{"compound": "diamond cubic Si", "space_group": "Fd-3m, cubic", "system": "(In_Si–Se_Si) defect complex, charge 0, spin 1/2, about C3v symmetry, nucleus: Se with 3 Si at 2.48 Å and 1 In at 2.74 Å, part of the defect, 2.48 Å from the atom with the most spin", "method": "PBEsol on HSE06 geometries", "remark": "probably depends on the cell's size", "N↑ − N↓ in the atom's Voronoi cell [electrons]": 0.038}
{"compound": "β-Ga2O3", "space_group": "C2/m", "system": "Be on Ga's site next to In on Ga's site, charge +1, spin 1, on the Ga site with 4 O at a mean 1.84 Å and the Ga site with 6 O at a mean 2.00 Å, about C1 symmetry, nucleus: Ga with 4 O at 1.82 to 1.93 Å, 3.2 Å from the atom with the most spin", "method": "HSE06", "N↑ − N↓ in the atom's Voronoi cell [electrons]": -0.007, "N_s↑ − N_s↓ in the atom's PAW sphere [electrons]": -0.004, "local p-channel spin population (PAW-sphere projection) [electrons]": -0.008, "d-projected spin magnetization within the atom's PAW sphere [electrons]": 0.003}